Computed values

formula; symmetry; case; method; NQCC of ¹¹⁵In [MHz]; Voronoi spin population of the atom [electrons]
bixbyite In2O3; Ia-3; Ga on In's site next to interstitial F, charge 0, spin 1/2, on the In site with 6 O at a mean 2.18 Å, about C1 symmetry, nucleus: In with 6 O at 2.12 to 2.32 Å, 2.32 Å from the atom with the most spin; PBEsol on HSE06 geometries; -123; -0.004